According to DFT-PBEsol, Zn substituting for Au in Cs3Au2I (space group P4/mmm) (12.5% Zn) (remark: doubtful) has a calculated largest gap near EF of 1.193 eV.

According to DFT-PBEsol, tetragonal Zn4Se3Te (space group I-42m) has an average electron effective mass of 0.09 m0.

At the SOGGA level, tetragonal intermetallic HfZr4Zn5 (space group P4/mmm) (remark: doubtful: it includes the strain energy of another functional's geometry) shows a formation energy per atom of -0.28 eV atom⁻¹.

At the DFT-r2SCAN level, Cd at the Al position (site 5 of 5) in tetragonal intermetallic Ag3Al5 (space group P4mm) (1 in 20) shows an electronic density of states near the Fermi level (within about 0.4 eV) of 0.263 states/eV per atom.

At the MACE-MPA-0 (machine-learned potential) level, Al6PAs5 (space group C2) shows an average volume per atom of 22.9 Å³ per atom.

According to AM05, the (010) surface of Cd3O2S (space group Cc) (17.0 Å film) has an electron affinity (EA) of 5.16 eV.

According to DFT-PBEsol, orthorhombic intermetallic Mn13Fe3 (space group Amm2) (remark: doubtful: two programs disagree under PBEsol) has an electronic density of states near the Fermi level (within about 0.4 eV) of 1.230 states/eV per atom.

At the DFT-r2SCAN level, a (10-10)-oriented film of InBiO2 (indium bismuth oxide) (about 9 Å thick (on the ordered crystal's own axes), with As for the outermost Bi) shows a calculated Eg of 0.00 eV.

At the r2SCAN+D3(BJ) level, trigonal rubidium hexafluorogermanate shows a G_Hill of 17.94 GPa, a polycrystalline Young's modulus (Hill) of 45.82 GPa, an elastic modulus C11 of 65.33 GPa, an elastic modulus C12 of 25.35 GPa, an elastic modulus C13 of 19.96 GPa and an elastic modulus C33 of 50.39 GPa.

According to SOGGA, Se at the Sb position in tetragonal LiMnSb (lithium manganese antimonide) (space group P4/nmm) (1 in 8) (remark: doubtful) has a net spin magnetic moment per cell of 0.001 Bohr magnetons and a largest atomic spin magnetic moment of 3.863 Bohr magnetons.

At the PBEsol+U level, La2ScFeO6 (space group P-1) (remark: not the ground state) shows a largest atomic spin magnetic moment of 4.117 Bohr magnetons.

According to DFT-HSE06, Ag at the Ca position in tetragonal Ca2TeF2 (space group I4/mmm) (1 in 10) (remark: doubtful: it includes the strain energy of another functional's geometry) has a substitution energy E_sub of 4.49 eV.

At the rev-vdW-DF2 level, a neutral In vacancy (site 4 of 5) in monoclinic In5Ga3As3Sb5 (space group Cm) (32-atom cell, from the pure elements) (remark: doubtful: it includes the strain energy of another functional's geometry) shows an E_form of 1.48 eV.

At the DFT-HSE06 level, a (11-20)-oriented surface of trigonal YbZn2As2 (ytterbium zinc arsenide) (space group P-3m1) (6.2 Å film) shows a calculated Eg of 0.83 eV.

At the WC level, InSbNb2O8 (space group C2) shows an average electron effective mass of 0.93 m0.

At the DFT-HSE06 level, In at the Ni position in tetragonal PdNiGe (palladium nickel germanide) (space group P4/nmm) (1 in 8) shows a substitution energy E_sub of 3.06 eV.

At the mBEEF level, trigonal KAgRuF6 (potassium silver ruthenium fluoride) (space group P312) (remark: doubtful: the cell's symmetry or starting geometry may have kept it from a lower structure) shows a largest atomic spin magnetic moment of 1.561 Bohr magnetons.

According to r2SCAN+rVV10, the (100) surface of Cd2HgTe3 (space group Pmn21) (4.6 Å film) has a calculated Eg of 2.03 eV.

According to DFT-r2SCAN, monoclinic Ba2InSe4 (barium indium selenide) (space group P21/m) has a crystal density of 5.245 g/cc, a mean nearest-neighbour (NN) spacing of 2.784 Å, an a of 7.819 Å, a lattice constant b of 6.329 Å, a lattice parameter c of 9.481 Å and a cell angle beta (conventional cell) of 107.9 °.

According to DFT-PBEsol, a (101)-oriented surface of tetragonal intermetallic La5Ga4Al (space group P4/mmm) (14.6 Å film) has a surface energy γ of 1.15 J m-2.

According to DFT-r2SCAN, tetragonal Y8Ge5Sn (space group I-4) has an a of 8.948 Å and a lattice parameter c of 8.887 Å.

According to DFT (LDA), a (001)-oriented surface of monoclinic intermetallic Ca2Pd6Ga (space group C2/m) (17.6 Å film) (remark: doubtful: it includes the strain energy of another functional's geometry) has a surface energy γ of 1.29 J m-2.

According to DFT-HSE06, Si at the Li position (site 3 of 3) in rhombohedral Li7TaO6 (lithium tantalum oxide) (space group R3) (3.57% Si) has a calculated largest gap near EF of 2.509 eV, a calculated occupied-unoccupied gap of 1.820 eV and a net spin magnetic moment per cell of 1 Bohr magnetons.

According to vdW-DF3-opt1, Sn at the Al position in cubic intermetallic ScAgZnAl (space group F-43m) (1 in 8) has an electronic density of states near the Fermi level (within about 0.4 eV) of 0.345 states/eV per atom.